Computed values

compound & case & method & remark & segregation energy at the most stable site, relative to a substitutional site in bulk Cu (negative = favorable segregation) [eV] \\
\hline
Zr at the Σ9 (111)/(-1-15)[1-10] asymmetric tilt grain boundary in fcc Cu & one solute atom per 1.00 nm² & RPBE & the same calculation in r2SCAN missed its lab check & -0.66 \\